r2SCAN ΔSCF on r2SCAN+rVV10 geometries predicts that a surface Ti atom (bonded to 5 N and H, and to C of the adsorbate; 0.1 Å below the adsorbate-free surface's top heavy atom) beside intact adsorbed (benzene)(1,3-cyclohexadiene)ruthenium on pristine TiN (100) facet (adsorption density 0.86 nm⁻²) (remark: its lab check passed, but had no case like this; partly dissociated, with a bond stretched by over 18%) has a Ti 2p3/2 chemical shift referenced to the substrate's own Ti 2p3/2 line of 0.21 eV, an initial-state contribution to the Ti 2p3/2 core-level shift relative to the substrate peak of 0.30 eV and a final-state relaxation term in BE(Ti 2p3/2) − BE(substrate Ti 2p3/2) of -0.09 eV. r2SCAN+rVV10 gives SiMe4 adsorbed on amorphous SiO2 with 4.1 Si-CH3 per nm² (0.69 intact molecules per nm²) (remark: one small patch, and a learned potential made the glass) an adsorbate charge state from Bader charge analysis (net charge, electron gain negative) of 0.01 e and a vacuum level shift upon adsorption of 0.07 eV. scalar-relativistic CCSD(T) predicts that an isolated pair of neutral Ir and Au atoms (lowest electronic state found, relative to the separate atoms) (remark: not checked against measurements; lacks spin-orbit coupling, which matters here) has a pair potential V(r) at r = 1.2 Å of 131.7 eV, a pair potential V(r) at r = 1.3 Å of 84.23 eV, a pair potential V(r) at r = 1.4 Å of 53.46 eV, a pair potential V(r) at r = 1.5 Å of 33.57 eV, a pair potential V(r) at r = 2 Å of 1.176 eV and a pair potential V(r) at r = 2.2 Å of -1.273 eV. r2SCAN gives monoclinic (P21/c) Hf0.5Zr0.5O2 with Mn on 6.25% of the cation sites and compensating vacancies on 3.12% of the O sites (stress-free, one quasi-random Hf15Zr15Mn2O62 cell) (remark: not checked against measurements) a calculated electronic band gap (counting any defect levels) of 2.34 eV. rev-vdW-DF2//r2SCAN+rVV10 gives the reaction O-H* + HfCpCl3 → O-Hf(C5H5)Cl2* + HCl (HfCpCl3 = trichloro(cyclopentadienyl)hafnium) on β-Si₃N₄(0001) with 6.0 × 10¹⁴ cm⁻² OH and 6.0 × 10¹⁴ cm⁻² NH (surface cell area 1.50 nm²) (remark: r2SCAN+rVV10 missed its lab check on barriers; the slab has a lower form) an apparent activation energy relative to the separated reactants of 0.06 eV. BEEF-vdW on rescaled rev-vdW-DF2 geometries predicts that inward migration of O at the Al₃Ti(110) surface with Al termination (oxygen at 1.4 atoms per nm², moving from its lowest energy minimum at depths up to 2.15 Å to its lowest at depths of 2.15 to 5 Å) (remark: not checked against measurements) has a zero-point-exclusive overall barrier height of 0.40 eV. r2SCAN gives Sn on Si's site next to a vacancy of Si in diamond cubic Si (space group Fd-3m) (net spin 2 μB at charge 0 and 1 μB at charge -1) (remark: it has rearranged away from the named sites; the spin is unsure; such barriers missed their lab check, and real ones can be far lower) a classical electron trapping barrier from configuration-coordinate potential energy curves, defect charge 0 before capture of 1.03 eV, an electron capture barrier from Marcus theory (initial charge state 0) of 0.53 eV and a Marcus barrier for hole capture in charge state -1 of 1.58 eV. r2SCAN on HSE06 geometries gives a N–vacancy defect pair (N_C–V_Si) in 4H-SiC (4H polytype, charge 0, spin 3/2, on the hexagonal site of C and the quasi-cubic site of Si, about Cs symmetry, nucleus: C with 3 Si at 1.84 Å, with the most spin, mean of 3 alike) (remark: a state with opposed spins is lower; not HSE06's ground state) a spin density integrated over the atom's Voronoi cell of 0.751 electrons. HSE06 + Boltzmann transport with a constant mean free path predicts that SrZnSi (space group P6₃/mmc) (geometry optimized at the r²SCAN level) (remark: the same calculation in r2SCAN missed its lab check; the mean Hall coefficient's sign depends on the scattering that is assumed; may not be converged; so anisotropic that a polycrystal's value can lie far from the mean) has an ordinary Hall effect (OHE) coefficient in a weak a-axis magnetic field at 295 K (negative for electrons) of -28.4 ×10⁻¹⁰ m³/C, an ordinary part of the weak-field Hall coefficient at 295 K for H//c (R_H < 0 if electron-like) of -4.56 ×10⁻¹⁰ m³/C and a direction-averaged ordinary low-field Hall coefficient R_H at 295 K (negative for electrons) of -20.5 ×10⁻¹⁰ m³/C. RPBE on rescaled r2SCAN geometries predicts that CoSi (space group P213) (remark: not checked against measurements) has an area-normalized bulk ballistic conductance G_bal/A along [001] at 300 K of 0.0754 ×10¹⁵ S/m². harmonic transition-state theory on RPBE//rev-vdW-DF2 predicts that the reaction Ni(tmeda)Cl* → Ni(tmeda)* + Cl* on Ni-terminated δ-Ni2Si(100) (axes b < a < c) (tmeda: tetramethylethylenediamine) has a decadic logarithm of the forward rate coefficient in s⁻¹ at 200 °C of 12.5, a decadic logarithm of the forward rate coefficient in s⁻¹ at 300 °C of 12.5, a decadic logarithm of the forward rate coefficient in s⁻¹ at 400 °C of 12.4 and a log₁₀(k_−1/s⁻¹), reverse step, per site with θ = 1 for each reacting adsorbate, T = 300 °C of 8.7. r2SCAN-D4//ωB97X-D3(BJ) predicts that the gas-phase dissociative ionization e⁻ + Pt(CO)3(PH3) → Pt(CO)2(PH3) + CO⁺ + 2 e⁻ (remark: not checked against measurements) has a 0 K thermochemical limit for the reaction of 14.77 eV.